DFT results

When triclinic Ag2AsPS4 (space group P1, #1) (at 300 K) is calculated with r2SCAN+rVV10, the κL is 1.2 W/m-K, the isotopically pure κph is 1.2 W/m-K, the phonon thermal conductivity for a grain size of 100 nm is 0.86 W/m-K, the lattice thermal diffusivity αL is 0.71 mm²/s, the ρc_v is 1.64 MJ/(m³ K) and the heat-capacity-weighted relative anharmonic linewidth (% of phonon frequency) is 4.5. When orthorhombic Ag2SiTe3 (space group Cmc21, #36) (at 300 K) is calculated with r2SCAN+rVV10, the κL is 0.53 W/m-K, the isotopically pure κph is 0.54 W/m-K, the phonon thermal conductivity for a grain size of 100 nm is 0.40 W/m-K, the lattice thermal diffusivity αL is 0.41 mm²/s, the ρc_v is 1.32 MJ/(m³ K) and the heat-capacity-weighted relative anharmonic linewidth (% of phonon frequency) is 6.5. We ran r2SCAN+U on monoclinic BaNi3FeO8 (space group C2/m, #12) (at 300 K) and found that its phononic part of the thermal conductivity for heat flow along the crystallographic a axis is 15 W/m-K, its LTC along the b-axis is 19 W/m-K and its κL along c is 7.5 W/m-K. We ran r2SCAN+rVV10 on hexagonal NaBaP (space group P-62m, #189) (at 600 K) and found that its κL is 1.1 W/m-K, its isotopically pure κph is 1.1 W/m-K, its phonon thermal conductivity for a grain size of 100 nm is 0.95 W/m-K, its lattice thermal diffusivity αL is 0.79 mm²/s, its ρc_v is 1.46 MJ/(m³ K) and its heat-capacity-weighted relative anharmonic linewidth (% of phonon frequency) is 5.2. When monoclinic TeSe2 (space group C2, #5) (at 300 K) is calculated with r2SCAN+rVV10, the κL is 2.1 W/m-K, the isotopically pure κph is 2.1 W/m-K, the phonon thermal conductivity for a grain size of 100 nm is 1.6 W/m-K, the lattice thermal diffusivity αL is 1.5 mm²/s, the ρc_v is 1.39 MJ/(m³ K) and the heat-capacity-weighted relative anharmonic linewidth (% of phonon frequency) is 2.1. We ran r2SCAN+U on MgMn2O4 (space group I41/a) (at 300 K) and found that its κL is 16 W/m-K, its isotopically pure κph is 16 W/m-K, its phonon thermal conductivity for a grain size of 100 nm is 8.8 W/m-K, its lattice thermal diffusivity αL is 5.5 mm²/s, its ρc_v is 2.88 MJ/(m³ K) and its heat-capacity-weighted relative anharmonic linewidth (% of phonon frequency) is 1.2. When In2TeSe4 (space group I4/m) (at 300 K) is calculated with r2SCAN+rVV10, the κL is 3.3 W/m-K, the isotopically pure κph is 3.3 W/m-K, the phonon thermal conductivity for a grain size of 100 nm is 2.1 W/m-K, the lattice thermal diffusivity αL is 2.3 mm²/s, the ρc_v is 1.40 MJ/(m³ K) and the heat-capacity-weighted relative anharmonic linewidth (% of phonon frequency) is 1.9. We ran r2SCAN on monoclinic La3Y13O24 (space group C2, #5) (at 300 K) and found that its κL is 8.0 W/m-K, its isotopically pure κph is 8.0 W/m-K, its phonon thermal conductivity for a grain size of 100 nm is 4.1 W/m-K, its lattice thermal diffusivity αL is 3.7 mm²/s, its ρc_v is 2.19 MJ/(m³ K) and its heat-capacity-weighted relative anharmonic linewidth (% of phonon frequency) is 1.6. We ran r2SCAN+U on orthorhombic BaNiF5 (space group P212121, #19) (at 600 K) and found that its κL is 0.96 W/m-K, its isotopically pure κph is 0.96 W/m-K, its phonon thermal conductivity for a grain size of 100 nm is 0.90 W/m-K, its lattice thermal diffusivity αL is 0.33 mm²/s, its ρc_v is 2.92 MJ/(m³ K) and its heat-capacity-weighted relative anharmonic linewidth (% of phonon frequency) is 6.8. When tetragonal Cu2BeSiS4 (space group I-42m, #121) (at 600 K) is calculated with r2SCAN, the κL is 4.4 W/m-K, the isotopically pure κph is 4.4 W/m-K, the phonon thermal conductivity for a grain size of 100 nm is 2.8 W/m-K, the lattice thermal diffusivity αL is 1.9 mm²/s, the ρc_v is 2.38 MJ/(m³ K) and the heat-capacity-weighted relative anharmonic linewidth (% of phonon frequency) is 4.7. When monoclinic AuGeP (space group C2, #5) (at 300 K) is calculated with r2SCAN, the phononic part of the thermal conductivity for heat flow along the crystallographic a axis is 21 W/m-K, the LTC along the b-axis is 30 W/m-K and the κL along c is 32 W/m-K. When monoclinic NaSr2PuO6 (space group P21/c, #14) (at 300 K) is calculated with r2SCAN, the κL is 2.3 W/m-K, the isotopically pure κph is 2.3 W/m-K, the phonon thermal conductivity for a grain size of 100 nm is 1.8 W/m-K, the lattice thermal diffusivity αL is 0.97 mm²/s, the ρc_v is 2.34 MJ/(m³ K) and the heat-capacity-weighted relative anharmonic linewidth (% of phonon frequency) is 3.4. When orthorhombic terbium metaborate (space group Pbcn, #60) (at 300 K) is calculated with r2SCAN, the κL is 5.7 W/m-K, the isotopically pure κph is 5.9 W/m-K, the phonon thermal conductivity for a grain size of 100 nm is 4.4 W/m-K, the lattice thermal diffusivity αL is 2.4 mm²/s, the ρc_v is 2.39 MJ/(m³ K) and the heat-capacity-weighted relative anharmonic linewidth (% of phonon frequency) is 1.6. When MoI3 (space group P63/mcm) (at 600 K) is calculated with r2SCAN+U+rVV10, the phononic part of the thermal conductivity for heat flow along the crystallographic a axis is 0.27 W/m-K, the LTC along the b-axis is 0.27 W/m-K and the κL along c is 2.9 W/m-K. When monoclinic BaVO2(AsO4) (space group P21/c, #14) (at 300 K) is calculated with r2SCAN, the phononic part of the thermal conductivity for heat flow along the crystallographic a axis is 1.2 W/m-K, the LTC along the b-axis is 1.7 W/m-K and the κL along c is 2.1 W/m-K. We ran r2SCAN+U on tetragonal spinel cobalt manganite (at 300 K) and found that its κL is 20 W/m-K, its isotopically pure κph is 20 W/m-K, its phonon thermal conductivity for a grain size of 100 nm is 9.9 W/m-K, its lattice thermal diffusivity αL is 6.8 mm²/s, its ρc_v is 2.91 MJ/(m³ K) and its heat-capacity-weighted relative anharmonic linewidth (% of phonon frequency) is 1.3. When rhombohedral Sr3Mn2O6 (space group R-3c, #167) (at 600 K) is calculated with r2SCAN+U, the κL is 3.0 W/m-K, the isotopically pure κph is 3.0 W/m-K, the phonon thermal conductivity for a grain size of 100 nm is 2.5 W/m-K, the lattice thermal diffusivity αL is 1.0 mm²/s, the ρc_v is 2.96 MJ/(m³ K) and the heat-capacity-weighted relative anharmonic linewidth (% of phonon frequency) is 4.2. When orthorhombic Sr4AlTaO8 (space group Cmmm, #65) (at 600 K) is calculated with r2SCAN, the phononic part of the thermal conductivity for heat flow along the crystallographic a axis is 3.5 W/m-K, the LTC along the b-axis is 2.8 W/m-K and the κL along c is 3.4 W/m-K. When triclinic Pb3P4O13 (space group P-1, #2) (at 300 K) is calculated with r2SCAN, the phononic part of the thermal conductivity for heat flow along the crystallographic a axis is 0.74 W/m-K, the LTC along the b-axis is 0.83 W/m-K and the κL along c is 0.87 W/m-K. We ran r2SCAN on α-Bi2O3 (space group P21/c) (at 300 K) and found that its phononic part of the thermal conductivity for heat flow along the crystallographic a axis is 2.1 W/m-K, its LTC along the b-axis is 1.4 W/m-K and its κL along c is 1.9 W/m-K. We ran r2SCAN on alpha-terbium(III) sulfide (at 600 K) and found that its phononic part of the thermal conductivity for heat flow along the crystallographic a axis is 1.5 W/m-K, its LTC along the b-axis is 2.2 W/m-K and its κL along c is 1.5 W/m-K. When NdAl3(BO3)4 (space group C2/c) (at 600 K) is calculated with r2SCAN, the κL is 4.2 W/m-K, the isotopically pure κph is 4.3 W/m-K, the phonon thermal conductivity for a grain size of 100 nm is 3.8 W/m-K, the lattice thermal diffusivity αL is 1.1 mm²/s, the ρc_v is 3.73 MJ/(m³ K) and the heat-capacity-weighted relative anharmonic linewidth (% of phonon frequency) is 2.4. When monoclinic lanthanum yttrium oxide (space group P21/m, #11) (at 600 K) is calculated with r2SCAN, the κL is 3.0 W/m-K, the isotopically pure κph is 3.0 W/m-K, the phonon thermal conductivity for a grain size of 100 nm is 2.2 W/m-K, the lattice thermal diffusivity αL is 1.4 mm²/s, the ρc_v is 2.10 MJ/(m³ K) and the heat-capacity-weighted relative anharmonic linewidth (% of phonon frequency) is 4.8. When perovskite Mn2FeSbO6 (at 600 K) is calculated with r2SCAN+U, the κL is 2.0 W/m-K, the isotopically pure κph is 2.0 W/m-K, the phonon thermal conductivity for a grain size of 100 nm is 1.8 W/m-K, the lattice thermal diffusivity αL is 0.56 mm²/s, the ρc_v is 3.57 MJ/(m³ K) and the heat-capacity-weighted relative anharmonic linewidth (% of phonon frequency) is 7.7. When rhombohedral CaIr(BO3)2 (space group R-3, #148) (at 300 K) is calculated with r2SCAN, the κL is 12 W/m-K, the isotopically pure κph is 12 W/m-K, the phonon thermal conductivity for a grain size of 100 nm is 7.3 W/m-K, the lattice thermal diffusivity αL is 4.8 mm²/s, the ρc_v is 2.46 MJ/(m³ K) and the heat-capacity-weighted relative anharmonic linewidth (% of phonon frequency) is 1.2. We ran r2SCAN on Sr2(O2)F2 (space group C2/m) (at 300 K) and found that its phononic part of the thermal conductivity for heat flow along the crystallographic a axis is 5.4 W/m-K, its LTC along the b-axis is 4.8 W/m-K and its κL along c is 5.6 W/m-K. When MnSnSb2O8 (space group Cmmm) (at 600 K) is calculated with r2SCAN+U, the κL is 11 W/m-K, the isotopically pure κph is 11 W/m-K, the phonon thermal conductivity for a grain size of 100 nm is 7.8 W/m-K, the lattice thermal diffusivity αL is 3.5 mm²/s, the ρc_v is 3.20 MJ/(m³ K) and the heat-capacity-weighted relative anharmonic linewidth (% of phonon frequency) is 2.2. We ran r2SCAN+rVV10 on orthorhombic CsNdZnTe3 (space group Cmcm, #63) (at 300 K) and found that its κL is 0.94 W/m-K, its isotopically pure κph is 0.94 W/m-K, its phonon thermal conductivity for a grain size of 100 nm is 0.79 W/m-K, its lattice thermal diffusivity αL is 0.86 mm²/s, its ρc_v is 1.09 MJ/(m³ K) and its heat-capacity-weighted relative anharmonic linewidth (% of phonon frequency) is 2.8. When chalcopyrite CuGaSe2 (space group I-42d) (at 600 K) is calculated with r2SCAN, the phononic part of the thermal conductivity for heat flow along the crystallographic a axis is 3.5 W/m-K, the LTC along the b-axis is 3.5 W/m-K and the κL along c is 3.8 W/m-K. We ran r2SCAN+rVV10 on tetragonal Cd3BeTe4 (space group I-42m, #121) (at 300 K) and found that its κL is 4.1 W/m-K, its isotopically pure κph is 4.2 W/m-K, its phonon thermal conductivity for a grain size of 100 nm is 2.0 W/m-K, its lattice thermal diffusivity αL is 3.3 mm²/s, its ρc_v is 1.26 MJ/(m³ K) and its heat-capacity-weighted relative anharmonic linewidth (% of phonon frequency) is 1.2. We ran r2SCAN on hexagonal Ca3C3Se (space group P-6m2, #187) (at 300 K) and found that its phononic part of the thermal conductivity for heat flow along the crystallographic a axis is 2.0 W/m-K, its LTC along the b-axis is 2.0 W/m-K and its κL along c is 2.2 W/m-K. When tetragonal lithium nitridotungstate (space group P42/nmc, #137) (at 600 K) is calculated with r2SCAN, the κL is 4.4 W/m-K, the isotopically pure κph is 4.5 W/m-K, the phonon thermal conductivity for a grain size of 100 nm is 3.4 W/m-K, the lattice thermal diffusivity αL is 1.2 mm²/s, the ρc_v is 3.80 MJ/(m³ K) and the heat-capacity-weighted relative anharmonic linewidth (% of phonon frequency) is 3.9.